SrPdP (P-6m2) by AM05 => ΔEf -0.99 eV/atom
V2ZrC2 (R-3m) by r²SCAN => ΔEf -0.65 eV/atom
ZrHfCN (I41md) by BLYP (remark: doubtful: it includes the strain energy of another functional's geometry) => ΔEf -1.55 eV/atom
Cd3FeSe4 (P-42m) by MACE-MPA-0 (machine-learned potential) => ΔEf -0.44 eV/atom